DFT results

| crystal | symmetry | functional | remark | energy of mixing from InGaZnO4 and InAlZnO4 in the R3m structure [meV/atom] |
|---|---|---|---|---|
| In3AlGa2Zn3O12 | Cm | r²SCAN | doubtful: it includes the strain energy of another functional's geometry | -2.244 |